Q: What does r2SCAN give for P2 Ru2 Y1 (space group I4/mmm)?
A: The shear modulus is 107.4 GPa and the Young's modulus is 266 GPa.